formula & space group & functional & net magnetic moment [μB/atom] \\
\hline
W$_2$As$_2$O$_9$ & Cmce & r2SCANh & 0.00 \\
ordered In$_{0.25}$Al$_{0.75}$Sb & P$\bar{4}$3m & r2SCAN+rVV10 & 0.00 \\
BaGeTeO$_6$ & P312 & r2SCAN+U & 0.00 \\
Ni$_7$Si & Fm$\bar{3}$m & r2SCAN & 0.46 \\